DD-r²SCANH run on ferroelectric orthorhombic hafnia finished: calculated widest gap near the Fermi level = 6.875 eV, calculated gap between filled and empty levels = 6.875 eV [observed: HfO2 (phase not stated): band gap = 6.0 eV (gate oxide)]
r²SCAN run on rhombohedral ScKSe2 (space group #160), (11-20) surface plane, 17.7 Å slab finished: electron affinity = 2.74 eV